Calculated properties

Crystal  Case  Method  Remark  +3/+1 trap level above the GaN valence band edge [eV]
V_N near the SiO2/GaN interface on the polar faces of GaN  5.9 Å into the GaN from interface 2, the N face, (000-1), of GaN against SiO2, at a site bonded to 4 Ga  TASK  one site in one model; not converged with the cell's size; the same calculation in HSE06 missed its lab check  0.03